Calculated properties

a free-standing (001) film of 8 cation layers cut from polar orthorhombic (Pca21) Hf0.5Zr0.5O2, polar axis c, Hf and Zr in alternate planes, with 2 H2O taken up on each face and 1 × (H⁺ taken off on the positive face and H⁺ added on the negative face) per 26 Å² cell by one-shot HSE06 on r²SCAN+rVV10 orbitals and geometries (remark: not checked against measurements; rough, as the bare film leaves this phase) → ΔE per cell for H₂O uptake by the bare film (ΔE < 0 is favorable) -5.168 eV
slab model of the orthorhombic Pca21 ZrO₂ (011) surface (free-standing, 8 cation layers), c as the polar axis, O exchanged for F on the negative surface and F⁻ adsorbed on the positive surface, 3 of each per 1×2 cell of area 76 Å² by PBEsol on r²SCAN+rVV10 geometries (remark: not checked against measurements; includes the effect of the field from its faces' net charge; it may have no barrier to the lower form; rough, as the bare film leaves this phase; only metastable) → reaction energy per pair of surface charges added to the bare film, consuming HF and releasing H₂O (negative = favorable) -1.784 eV